DFT results

Calculations on the (O_N–Zr_Al) defect complex in wurtzite AlN [P6₃mc] (spin-1/2 center with charge -1, near-Cs symmetry) with PBEsol on HSE06 geometries yield a net spin on all the Al atoms of 0.29 electrons, a net spin on all the N atoms of 0.24 electrons, a net spin on all the O atoms of 0.01 electrons and a net spin on all the Zr atoms of 0.46 electrons.